Zr2V3Mo [R-3m] | r2SCAN | bulk modulus B0 140 GPa
Sc2HfAg [P4/mmm] | r2SCAN | bulk modulus B0 80 GPa
Y2PtN2 [I4/mmm] | r2SCAN | bulk modulus B0 164 GPa
HfZrFeCo [F-43m] | r2SCAN | bulk modulus B0 145 GPa